DFT results

formula & space group & case & functional & remark & result \\
\hline
Hg$_{2}$OF$_{2}$ & C2/m & - & HSE06 & - & net moment 0.0 μB/atom \\
Hf$_{3}$Zr$_{2}$Ga$_{3}$ intermetallic & P6$_{3}$/mcm & - & r2SCAN & - & volume 20 Å³/atom \\
BaSn$_{2}$P$_{2}$ (barium tin phosphide) & P4$_{2}$mc & (110) face & r2SCAN+rVV10 & may be polar & surface energy 0.7 J/m2 \\
Mg$_{3}$NiO$_{4}$ (magnesium nickel oxide) & I4/mmm & - & r2SCAN+U & - & energy of formation -2.6 eV/atom \\
Hf$_{5}$TaC$_{6}$ (hafnium tantalum carbide) & C2/m & (131) face & r2SCAN & - & work function 3.7 eV \\
Ti$_{4}$TaIr intermetallic & C2/m & (110) face & r2SCAN & - & surface energy 2.2 J/m2 \\
double perovskite La$_{2}$ZnTiO$_{6}$ & - & neutral vacant titanium site, Ti-rich conditions & r2SCAN & - & defect formation energy 14.3 eV \\
Mg$_{31}$TiO$_{32}$ (magnesium titanium oxide) & Pm-3m & - & r2SCAN0 & - & volume 9 Å³/atom \\
Co$_{3}$Ru$_{4}$ intermetallic & R-3m & (11-26) face & r2SCAN & perhaps lowered by a distortion & surface energy 2.5 J/m2 \\
Ta$_{7}$Nb intermetallic & I4/mmm & (001) face & r2SCAN & - & surface energy 2.6 J/m2 \\
V$_{6}$Si$_{5}$ (vanadium silicide) & Ibam & (001) face & r2SCAN & - & surface energy 2.2 J/m2 \\
Hf$_{3}$BN$_{2}$ & Immm & phosphorus interstitial defect & r2SCAN & with one N atom pushed out of its site, with the framework broken & binding energy of one added P atom -3.23 eV \\
Ag2TiTeO6 & R3 & - & HSE06 & - & net moment 0.0 μB/atom \\
ScHf$_{5}$ intermetallic & P-62m & hydrogen interstitial defect & r2SCAN & - & binding energy of one added H atom 0.72 eV; volume that one added H atom takes up 3.7 Å³; change of the cell's net moment with one H atom added 0.00 μB \\
ZrCuSn intermetallic & Pnma & (013) face & r2SCAN+rVV10 & - & surface energy 1.8 J/m2 \\
Ti$_{4}$SnC$_{3}$ (titanium tin carbide) & P6$_{3}$/mmc & - & r2SCAN+rVV10 & - & net moment 0.0 μB/atom \\